First-principles data

formula	space group	theory	result
Ag2PbBr4	Cmmm	r²SCAN	calculated density 6.10 g/cm3; energy above the convex hull of competing phases 27 meV/atom
Ca₂AcCu₃O₆	C2/m	r2SCAN+rVV10	calculated density 6.49 g/cm3; energy above the convex hull of competing phases 61 meV/atom; cohesive energy per atom 5.30 eV atom⁻¹; N(E_F) 0.14 per eV per atom